When the reactant complex of the gas-phase oxidative addition Ru(cymene) + H2O → RuH(cymene)(OH) (triplet; cymene: p-cymene) is calculated with PW6B95-D3(BJ)//ωB97X-D3(BJ) (ωB97X-V for some structures) (remark: not checked against measurements), the ΔH_298 with respect to the isolated reactants is -44.0 kJ mol⁻¹.
We ran PW6B95-D3(BJ)//ωB97X-D3(BJ) on an intermediate of the gas-phase ligand exchange In(CH3)3 + BH3 → InH(CH3)2 + BH2CH3 (singlet, with both the old and the new bonds) (remark: not checked against measurements) and found that its ΔH_298 with respect to the isolated reactants is -124.3 kJ mol⁻¹.